Simulation summary

Formula, Space group, Case, Theory, Electronic density of states near the Fermi level (within about 0.2 eV) [states/eV per atom]
BaSnNb₂O₆, P4/mmm, -3% equibiaxial strain in (001), PW91, 0.302